Simulation summary

crystal	symmetry	case	method	remark	result	measured
BeHg3SeTe3	#160	-	HSE06	-	calculated VBM–CBM gap 0.18 eV	-
chalcopyrite As2CdGe	-	-	PBEsol	-	calculated VBM–CBM gap 0.00 eV	band gap 0.53 eV (chalcopyrite, 298 K)
Zn4GaSi (zinc gallium silicide)	#47	-	r2SCAN+SOC	-	atomic volume 15.0 Å³/atom	-
Cd2Sn2AsSb3	C2	+3% uniaxial strain along [100]	B3LYP+SOC	-	atomic volume 35.5 Å³/atom	-
SrAgSi3 (strontium silver silicide)	#107	-	MACE-MPA-0 (machine-learned potential)	-	bulk elastic modulus 66 GPa	-
PbGe3 (lead germanide)	#160	-	LDA	-	stiffness matrix element C33 113.0 GPa; stiffness matrix element C44 31.81 GPa; Poisson's ratio (Voigt–Reuss–Hill average) 0.246; polycrystalline P-wave velocity 3.855 km s⁻¹; isotropic aggregate VS 2.237 km s⁻¹; θD from the mean sound velocity 251.1 K	-
TaFeCoSi (tantalum iron cobalt silicide)	#216	-	LDA	-	net magnetization 0.50 μ_B/atom	-
RbFeSe2	C2/c	+0.8% biaxial strain in the (010) plane	LDA	-	largest atomic spin magnetic moment 2.911 μ_B	unstrained RbFeSe2 (C2/c): ordered moment 2.66 μB (for Fe, moment perpendicular to chain)
Ga3AlPSb3	R3m	-	MACE-MPA-0 (machine-learned potential)	-	atomic volume 27.5 Å³/atom	-
TaCo2P2 (tantalum cobalt phosphide)	#164	-	HSE06	-	electronic density of states near the Fermi level (within about 0.2 eV) 0.367 states/eV per atom	-
SrCl2	P42/mnm	-	HSE06+BSE	-	binding energy of the first direct exciton 1.157 eV; energy of the first bright exciton 5.695 eV; BSE refractive index at 589 nm 1.736	SrCl2 (Fm-3m): refractive index 1.65 (at 589 nm)
K2PtO2 (potassium platinum oxide)	#36	-	PBEsol	without LO-TO splitting	highest optical phonon frequency at Γ 542 cm^-1	-
Ag	#166	-	PBEsol	-	(ρλ)_c 8.764 10⁻¹⁶ Ω m²	-
NaYO2 (sodium yttrium oxide)	#141	-	LDA	-	calculated smallest valence-to-conduction band gap at the same k-point 4.303 eV	-
ordered GeS0.5Se0.5Te	#156	-	rVV10	-	bulk elastic modulus 35 GPa	-
ordered Ga0.5Al0.5BP2	#38	-3% isotropic strain within the (001) plane	revM06	-	calculated smallest valence-to-conduction band gap at the same k-point 2.760 eV; E_strained − E_unstrained 21.84 meV/atom; direction-averaged in-plane stress σip (positive for tension) -7.798 GPa	-